Task: estimate the HSE06 result for CsCl-type IrY.
Answer: spin magnetic moment of Ir 0.66 μ_B